Au-Sn compound AuSn (I4/mmm) by optB88-vdW (remark: doubtful) -> average v_F 10.90 10⁵ m/s
Ir-In compound Ir3In (Pm-3m), in the Pt3In lattice by sX-LDA (remark: doubtful) -> average v_F 5.214 10⁵ m/s
Al-Y compound Al2Y (I4/mmm) by WC+SOC (remark: doubtful) -> average v_F 5.024 10⁵ m/s
W2RuNi (Pmm2), +2% uniaxial strain along [001], other dimensions held by DFT (PBEsol) -> average v_F 3.427 10⁵ m/s, strain energy per atom 7.706 meV atom⁻¹, stress along the uniaxial loading direction (positive for tension) 8.746 GPa